{"compound": "ordered Ta0.5Nb1.5Ni", "space_group": "Amm2, orthorhombic", "method": "PBEsol", "remark": "without LO-TO splitting", "maximum zone-center phonon frequency (no LO-TO splitting) [cm-1]": 256}
{"compound": "Mg3Sr2O5", "space_group": "Immm, orthorhombic", "method": "r2SCAN", "remark": "without LO-TO splitting", "maximum zone-center phonon frequency (no LO-TO splitting) [cm-1]": 605}
{"compound": "Cu4Pd", "space_group": "I4/m, tetragonal", "method": "HSE06", "compression modulus [GPa]": 136}
{"compound": "CrB3", "space_group": "R-3m", "system": "on the lattice of ReB3", "method": "LAK", "remark": "doubtful: the average over energy may be far from the value at the Fermi level itself, and can even change the other way", "near-Fermi-level density of states (DOS, window half-width ≈ 0.2 eV) [states/eV per atom]": 0.384}
{"compound": "ordered CsTa0.5Nb0.5O3", "space_group": "Amm2, orthorhombic", "method": "r2SCAN", "hole effective mass (harmonic mean over directions) [mₑ]": 1.862}
{"compound": "Ba2RhVO6", "space_group": "Fm-3m", "system": "on the lattice of Ba2RhNbO6", "method": "LDA", "remark": "doubtful: the gap is so narrow that the bands may be crossed or inverted", "computed smallest valence-to-conduction band gap at the same k-point [eV]": 0.048}
{"compound": "ordered In0.75Al0.25As0.5P0.5", "space_group": "Fmm2, orthorhombic", "method": "SCAN", "computed bandgap [eV]": 1.0}
{"compound": "TiHfSi", "space_group": "Ima2, orthorhombic", "method": "HSE06", "near-Fermi-level density of states (DOS, window half-width ≈ 0.2 eV) [states/eV per atom]": 0.311}
{"compound": "AlVC2", "space_group": "P3m1, trigonal", "method": "PBEsol", "room-temperature resistivity [μΩ-cm]": 47}
{"compound": "PbSrLi2As2", "space_group": "P-3m1, trigonal", "system": "in the Li2SrPbSb2 lattice", "method": "HSE06+BSE", "median optical excitation energy [eV]": 2.014}
{"compound": "ordered Mg0.25Zn0.75S0.5Se0.25Te0.25", "space_group": "Pm, monoclinic", "method": "PBEsol", "v_L (polycrystal) [km/s]": 4.528, "shear sound speed (polycrystalline) [km/s]": 2.300, "Debye characteristic temperature from elastic data [K]": 270.3}
{"compound": "ordered Ga0.5Al1.5AsBi", "space_group": "Cm, monoclinic", "method": "PET-OMAD-S (machine-learned potential)", "Hill-averaged shear modulus G_H [GPa]": 24.11, "Young's modulus (Voigt–Reuss–Hill average) [GPa]": 62.64, "highest phonon frequency at q = 0 for the cell used in the calculation [cm-1]": 338.6, "ν_VRH": 0.299, "v_L (polycrystal) [km/s]": 3.904, "shear sound speed (polycrystalline) [km/s]": 2.091}